Relaxed structures from a DFT study of SiHI2 adsorbed on Si-terminated Mo3Si(110) precovered with 3.0 CO per nm²

They can include metastable forms and reference structures, such as a clean host or a free molecule. Learned potentials proposed many of the starting structures, and made any amorphous part.

A slab (C4HI2Mo48O4Si25), relaxed in rev-vdW-DF2 with the first 32 atoms held:
84
Lattice="11.9807 0 0 -3.9936 11.2955 0 0 0 22.5" pbc="T T F"
Si 5.99 0 6
Si 9.984 1.412 6
Si 1.997 2.824 6
Si 5.99 4.236 6
Si -1.997 5.648 6
Si 1.997 7.06 6
Si 5.99 8.472 6
Si -1.997 9.884 6
Mo 0.499 0.706 6.865
Mo 3.494 0.706 6.865
Mo -0.499 3.53 6.865
Mo 8.486 3.53 6.865
Mo 4.493 6.354 6.865
Mo 7.488 6.354 6.865
Mo 0.499 9.178 6.865
Mo 3.494 9.178 6.865
Mo 7.987 0.706 7.729
Mo 5.99 2.118 7.729
Mo 3.994 3.53 7.729
Mo 1.997 4.942 7.729
Mo 0 6.354 7.729
Mo -1.997 7.766 7.729
Mo 7.987 9.178 7.729
Mo 5.99 10.589 7.729
Mo 1.498 2.118 8.594
Mo 10.483 2.118 8.594
Mo 6.489 4.942 8.594
Mo 9.485 4.942 8.594
Mo 2.496 7.766 8.594
Mo 5.491 7.766 8.594
Mo -1.498 10.589 8.594
Mo 1.498 10.589 8.594
Si -0.004 0.008 9.433
Si 3.995 1.421 9.436
Si 7.994 2.834 9.434
Si 0.001 4.238 9.433
Si 4.002 5.647 9.433
Si 7.989 7.061 9.433
Si 0.001 8.473 9.425
Si 4.002 9.889 9.436
Mo 9.439 0.62 10.34
Mo 6.554 0.797 10.274
Mo 5.425 3.458 10.34
Mo 2.552 3.606 10.32
Mo 1.481 6.252 10.314
Mo -1.44 6.436 10.319
Mo -2.587 9.128 10.314
Mo 6.543 9.256 10.32
Mo 0.001 2.13 11.149
Mo 9.984 3.531 11.147
Mo 7.988 4.942 11.147
Mo 6.002 6.359 11.149
Mo 2.009 9.174 11.126
Mo -0.007 10.6 11.126
Mo 1.999 0.724 11.154
Mo 4.01 7.774 11.154
Mo -0.408 7.895 12.026
Mo 4.394 1.974 12.208
Mo 7.551 2.208 12.231
Mo 3.621 5.089 12.248
Mo 4.39 10.448 12.209
Mo 7.585 10.757 12.249
Mo 0.404 4.832 12.274
Mo 8.414 7.639 12.273
Si 6.025 0.048 12.565
Si 9.93 1.384 12.692
Si 2.047 2.92 12.674
Si 5.981 4.176 12.692
Si -1.964 5.694 12.67
Si 1.935 7.005 12.665
Si 6.064 8.551 12.674
Si -2.028 9.807 12.665
C 0.385 4.971 14.294
C 3.623 5.14 14.269
C 8.549 7.664 14.294
C 7.632 10.774 14.269
Si 7.242 1.771 14.631
I 4.632 1.671 15.141
I 4.025 10.574 15.142
O 0.369 5.017 15.449
O 3.635 5.204 15.424
O 8.596 7.662 15.449
O 7.688 10.803 15.424
H 7.69 2.409 15.919

A slab (C4HI2Mo48O4Si25), relaxed in rev-vdW-DF2 with the first 32 atoms held:
84
Lattice="11.9807 0 0 -3.9936 11.2955 0 0 0 22.5" pbc="T T F"
Si 5.99 0 6
Si 9.984 1.412 6
Si 1.997 2.824 6
Si 5.99 4.236 6
Si -1.997 5.648 6
Si 1.997 7.06 6
Si 5.99 8.472 6
Si -1.997 9.884 6
Mo 0.499 0.706 6.865
Mo 3.494 0.706 6.865
Mo -0.499 3.53 6.865
Mo 8.486 3.53 6.865
Mo 4.493 6.354 6.865
Mo 7.488 6.354 6.865
Mo 0.499 9.178 6.865
Mo 3.494 9.178 6.865
Mo 7.987 0.706 7.729
Mo 5.99 2.118 7.729
Mo 3.994 3.53 7.729
Mo 1.997 4.942 7.729
Mo 0 6.354 7.729
Mo -1.997 7.766 7.729
Mo 7.987 9.178 7.729
Mo 5.99 10.589 7.729
Mo 1.498 2.118 8.594
Mo 10.483 2.118 8.594
Mo 6.489 4.942 8.594
Mo 9.485 4.942 8.594
Mo 2.496 7.766 8.594
Mo 5.491 7.766 8.594
Mo -1.498 10.589 8.594
Mo 1.498 10.589 8.594
Si -0.001 0.006 9.445
Si 3.995 1.408 9.442
Si 7.995 2.818 9.431
Si 0.003 4.229 9.427
Si 4.002 5.646 9.431
Si 7.98 7.061 9.43
Si -0.007 8.477 9.431
Si 3.986 9.888 9.431
Mo 9.43 0.642 10.324
Mo 6.546 0.768 10.323
Mo 5.474 3.419 10.309
Mo 2.559 3.603 10.321
Mo 1.419 6.287 10.301
Mo -1.421 6.43 10.308
Mo -2.559 9.106 10.322
Mo 6.505 9.288 10.312
Mo 10.005 3.544 11.144
Mo 7.988 4.939 11.128
Mo 5.99 6.353 11.148
Mo 3.991 7.766 11.128
Mo 1.974 9.162 11.149
Mo 1.999 0.71 11.162
Mo 0.018 2.137 11.173
Mo -0.013 10.577 11.17
Mo 8.415 7.652 12.05
Mo 3.563 5.044 12.053
Mo 7.597 2.261 12.238
Mo 0.417 4.894 12.218
Mo -0.427 7.834 12.242
Mo 4.383 10.446 12.237
Mo 4.389 1.995 12.271
Mo 7.588 10.708 12.277
Si 6.027 0.066 12.669
Si 9.949 1.347 12.669
Si 2.022 2.922 12.714
Si 5.924 4.167 12.658
Si 9.963 5.684 12.665
Si 2.019 7.018 12.659
Si 6.055 8.536 12.662
Si -2.03 9.803 12.699
H -0.475 7.691 14.098
C 4.34 2.117 14.295
C 7.594 2.289 14.265
Si 0.087 6.138 14.34
C 4.381 10.421 14.264
C 7.619 10.588 14.3
O 4.314 2.152 15.449
O 7.597 2.32 15.419
O 4.374 10.394 15.419
O 7.638 10.55 15.455
I 2.009 6.898 15.858
I -1.817 5.592 15.953

A slab (C4HI2Mo48O4Si25), relaxed in rev-vdW-DF2 with the first 32 atoms held:
84
Lattice="11.9807 0 0 -3.9936 11.2955 0 0 0 22.5" pbc="T T F"
Si 5.99 0 6
Si 9.984 1.412 6
Si 1.997 2.824 6
Si 5.99 4.236 6
Si -1.997 5.648 6
Si 1.997 7.06 6
Si 5.99 8.472 6
Si -1.997 9.884 6
Mo 0.499 0.706 6.865
Mo 3.494 0.706 6.865
Mo -0.499 3.53 6.865
Mo 8.486 3.53 6.865
Mo 4.493 6.354 6.865
Mo 7.488 6.354 6.865
Mo 0.499 9.178 6.865
Mo 3.494 9.178 6.865
Mo 7.987 0.706 7.729
Mo 5.99 2.118 7.729
Mo 3.994 3.53 7.729
Mo 1.997 4.942 7.729
Mo 0 6.354 7.729
Mo -1.997 7.766 7.729
Mo 7.987 9.178 7.729
Mo 5.99 10.589 7.729
Mo 1.498 2.118 8.594
Mo 10.483 2.118 8.594
Mo 6.489 4.942 8.594
Mo 9.485 4.942 8.594
Mo 2.496 7.766 8.594
Mo 5.491 7.766 8.594
Mo -1.498 10.589 8.594
Mo 1.498 10.589 8.594
Si -0.001 0.002 9.441
Si 3.998 1.416 9.426
Si 7.996 2.833 9.435
Si -0.005 4.232 9.43
Si 3.994 5.644 9.438
Si 7.98 7.059 9.428
Si -0.006 8.466 9.434
Si 4.004 9.886 9.436
Mo 9.442 0.617 10.34
Mo 6.556 0.795 10.274
Mo 5.431 3.452 10.338
Mo 2.583 3.591 10.316
Mo 1.442 6.277 10.317
Mo -1.48 6.46 10.312
Mo -2.552 9.113 10.319
Mo 6.549 9.251 10.321
Mo 0.005 2.123 11.145
Mo 9.978 3.532 11.148
Mo 7.979 4.934 11.146
Mo 5.985 6.345 11.148
Mo 2.004 9.177 11.127
Mo 0 10.596 11.129
Mo 2.006 0.721 11.153
Mo 4.001 7.768 11.154
Mo 0.413 4.828 12.037
Mo 4.397 1.97 12.196
Mo 7.554 2.21 12.227
Mo 8.381 7.622 12.235
Mo 4.393 10.452 12.214
Mo 3.591 5.076 12.285
Mo -0.4 7.89 12.27
Mo 7.591 10.749 12.261
Si 6.025 0.045 12.567
Si 9.932 1.376 12.69
Si 2.037 2.929 12.676
Si 5.966 4.172 12.699
Si -1.93 5.711 12.669
Si 1.967 7.017 12.667
Si 6.047 8.549 12.667
Si -2.032 9.82 12.662
C 3.473 5.062 14.304
C 8.378 7.597 14.259
C -0.364 7.773 14.291
C 7.607 10.741 14.281
Si 7.23 1.771 14.628
I 4.622 1.644 15.137
I 4.011 10.574 15.145
O 8.36 7.56 15.414
O -0.341 7.736 15.447
O 7.645 10.756 15.437
O 3.427 5.085 15.459
H 7.677 2.41 15.916

A slab (C4HI2Mo48O4Si25), relaxed in rev-vdW-DF2 with the first 32 atoms held:
84
Lattice="11.9807 0 0 -3.9936 11.2955 0 0 0 22.5" pbc="T T F"
Si 5.99 0 6
Si 9.984 1.412 6
Si 1.997 2.824 6
Si 5.99 4.236 6
Si -1.997 5.648 6
Si 1.997 7.06 6
Si 5.99 8.472 6
Si -1.997 9.884 6
Mo 0.499 0.706 6.865
Mo 3.494 0.706 6.865
Mo -0.499 3.53 6.865
Mo 8.486 3.53 6.865
Mo 4.493 6.354 6.865
Mo 7.488 6.354 6.865
Mo 0.499 9.178 6.865
Mo 3.494 9.178 6.865
Mo 7.987 0.706 7.729
Mo 5.99 2.118 7.729
Mo 3.994 3.53 7.729
Mo 1.997 4.942 7.729
Mo 0 6.354 7.729
Mo -1.997 7.766 7.729
Mo 7.987 9.178 7.729
Mo 5.99 10.589 7.729
Mo 1.498 2.118 8.594
Mo 10.483 2.118 8.594
Mo 6.489 4.942 8.594
Mo 9.485 4.942 8.594
Mo 2.496 7.766 8.594
Mo 5.491 7.766 8.594
Mo -1.498 10.589 8.594
Mo 1.498 10.589 8.594
Si 0.005 0.005 9.432
Si 3.991 1.424 9.435
Si 7.989 2.841 9.424
Si -0.001 4.234 9.437
Si 3.995 5.649 9.441
Si 7.992 7.059 9.434
Si 0.006 8.467 9.427
Si 4.002 9.89 9.432
Mo 9.399 0.638 10.329
Mo 6.545 0.804 10.274
Mo 5.42 3.461 10.341
Mo 2.545 3.611 10.322
Mo 1.448 6.282 10.32
Mo -1.437 6.42 10.318
Mo -2.511 9.072 10.314
Mo 6.554 9.258 10.319
Mo -0.012 2.116 11.144
Mo 9.971 3.521 11.145
Mo 5.998 6.362 11.146
Mo 2.017 9.188 11.131
Mo 0.004 10.602 11.123
Mo 2 0.711 11.155
Mo 7.984 4.941 11.152
Mo 4.013 7.783 11.156
Mo 7.563 10.719 12.05
Mo 4.391 1.972 12.207
Mo 7.549 2.219 12.218
Mo 0.394 4.801 12.247
Mo -0.384 7.916 12.23
Mo 4.413 10.475 12.227
Mo 3.609 5.088 12.268
Mo 8.397 7.644 12.272
Si 6.032 0.051 12.573
Si 9.94 1.354 12.699
Si 2.046 2.908 12.665
Si 5.973 4.182 12.694
Si -1.955 5.716 12.665
Si 1.963 7.004 12.655
Si 6.043 8.542 12.682
Si -2.06 9.827 12.664
C 0.39 4.821 14.27
C 3.609 5.096 14.287
C 8.372 7.774 14.293
C -0.376 7.969 14.254
Si 7.26 1.792 14.63
I 4.65 1.643 15.139
I 4.091 10.625 15.177
O 0.376 4.811 15.426
O 3.618 5.139 15.443
O 8.352 7.815 15.448
O -0.358 8.017 15.409
H 7.689 2.463 15.908

A slab (C4HI2Mo48O4Si25), relaxed in rev-vdW-DF2 with the first 32 atoms held:
84
Lattice="11.9807 0 0 -3.9936 11.2955 0 0 0 22.5" pbc="T T F"
Si 5.99 0 6
Si 9.984 1.412 6
Si 1.997 2.824 6
Si 5.99 4.236 6
Si -1.997 5.648 6
Si 1.997 7.06 6
Si 5.99 8.472 6
Si -1.997 9.884 6
Mo 0.499 0.706 6.865
Mo 3.494 0.706 6.865
Mo -0.499 3.53 6.865
Mo 8.486 3.53 6.865
Mo 4.493 6.354 6.865
Mo 7.488 6.354 6.865
Mo 0.499 9.178 6.865
Mo 3.494 9.178 6.865
Mo 7.987 0.706 7.729
Mo 5.99 2.118 7.729
Mo 3.994 3.53 7.729
Mo 1.997 4.942 7.729
Mo 0 6.354 7.729
Mo -1.997 7.766 7.729
Mo 7.987 9.178 7.729
Mo 5.99 10.589 7.729
Mo 1.498 2.118 8.594
Mo 10.483 2.118 8.594
Mo 6.489 4.942 8.594
Mo 9.485 4.942 8.594
Mo 2.496 7.766 8.594
Mo 5.491 7.766 8.594
Mo -1.498 10.589 8.594
Mo 1.498 10.589 8.594
Si 3.996 1.407 9.422
Si 7.996 2.82 9.428
Si -0.007 4.234 9.432
Si 3.987 5.65 9.434
Si 7.978 7.062 9.434
Si -0.003 8.474 9.437
Si 3.997 9.88 9.442
Si -3.987 11.294 9.432
Mo 9.465 0.597 10.315
Mo 6.557 0.772 10.323
Mo 5.417 3.458 10.297
Mo 2.575 3.608 10.318
Mo 1.433 6.278 10.322
Mo -1.479 6.464 10.312
Mo -2.555 9.112 10.324
Mo 6.545 9.241 10.322
Mo 2.016 0.72 11.138
Mo 0.013 2.12 11.139
Mo 9.987 3.53 11.146
Mo 7.979 4.939 11.131
Mo 0.006 10.595 11.149
Mo 5.963 6.33 11.153
Mo 3.978 7.753 11.165
Mo 1.994 9.178 11.153
Mo 7.58 2.231 12.037
Mo 0.424 4.822 12.052
Mo 4.421 2.011 12.204
Mo 3.57 5.053 12.225
Mo 8.372 7.62 12.231
Mo 7.595 10.73 12.239
Mo -0.412 7.895 12.275
Mo 4.387 10.468 12.279
Si 6.01 0.072 12.699
Si 9.923 1.346 12.666
Si 2.031 2.883 12.681
Si 5.973 4.139 12.653
Si -1.93 5.712 12.66
Si 1.945 6.993 12.685
Si 6.022 8.536 12.664
Si -2.031 9.835 12.676
C 8.349 7.586 14.258
C -0.398 7.801 14.301
C 4.33 10.597 14.3
C 7.556 10.72 14.264
Si 4.553 2.308 14.674
I 3.856 4.874 15.142
O 8.326 7.548 15.412
O 7.53 10.721 15.419
O -0.383 7.777 15.455
O 4.295 10.634 15.455
H 5.759 2.3 15.564
I 2.877 0.973 15.987

A slab (C4Mo48O4Si24), relaxed in rev-vdW-DF2 with the first 32 atoms held:
80
Lattice="11.9807 0 0 -3.9936 11.2955 0 0 0 22.5" pbc="T T F"
Si 5.99 0 6
Si 9.984 1.412 6
Si 1.997 2.824 6
Si 5.99 4.236 6
Si -1.997 5.648 6
Si 1.997 7.06 6
Si 5.99 8.472 6
Si -1.997 9.884 6
Mo 0.499 0.706 6.865
Mo 3.494 0.706 6.865
Mo -0.499 3.53 6.865
Mo 8.486 3.53 6.865
Mo 4.493 6.354 6.865
Mo 7.488 6.354 6.865
Mo 0.499 9.178 6.865
Mo 3.494 9.178 6.865
Mo 7.987 0.706 7.729
Mo 5.99 2.118 7.729
Mo 3.994 3.53 7.729
Mo 1.997 4.942 7.729
Mo 0 6.354 7.729
Mo -1.997 7.766 7.729
Mo 7.987 9.178 7.729
Mo 5.99 10.589 7.729
Mo 1.498 2.118 8.594
Mo 10.483 2.118 8.594
Mo 6.489 4.942 8.594
Mo 9.485 4.942 8.594
Mo 2.496 7.766 8.594
Mo 5.491 7.766 8.594
Mo -1.498 10.589 8.594
Mo 1.498 10.589 8.594
Si 0.004 0.003 9.43
Si 3.982 1.41 9.43
Si 7.992 2.83 9.435
Si -0.009 4.238 9.437
Si 3.995 5.652 9.43
Si 7.992 7.053 9.437
Si 0.004 8.477 9.439
Si 3.996 9.872 9.43
Mo 9.453 0.603 10.318
Mo 6.554 0.797 10.311
Mo 5.404 3.465 10.317
Mo 2.518 3.633 10.311
Mo 1.472 6.26 10.314
Mo -1.444 6.43 10.323
Mo -2.576 9.122 10.314
Mo 6.58 9.233 10.311
Mo 5.993 6.351 11.15
Mo 2.007 9.187 11.146
Mo 0.006 10.602 11.147
Mo 1.997 0.718 11.156
Mo -0.004 2.12 11.15
Mo 9.973 3.512 11.157
Mo 7.974 4.926 11.157
Mo 4.005 7.77 11.155
Mo -0.415 7.884 12.039
Mo 4.426 2.03 12.069
Mo 7.52 2.163 12.132
Mo 4.432 10.498 12.069
Mo 3.594 5.08 12.244
Mo 7.585 10.728 12.245
Mo 0.398 4.826 12.266
Mo 8.41 7.63 12.265
Si 6.036 0.064 12.683
Si 9.921 1.356 12.686
Si 2.058 2.903 12.671
Si 5.959 4.158 12.686
Si -1.97 5.686 12.672
Si 1.929 7 12.67
Si 6.044 8.556 12.67
Si -2.03 9.799 12.671
C 0.392 4.899 14.291
C 3.648 5.03 14.27
C 8.476 7.64 14.29
C 7.516 10.753 14.271
O 0.385 4.914 15.446
O 3.682 5.028 15.425
O 8.489 7.632 15.445
O 7.499 10.777 15.427
